Sn2HfO6 (space group P21/c, monoclinic) by r2SCAN+rVV10 => atomic volume 12.1 Å^3/atom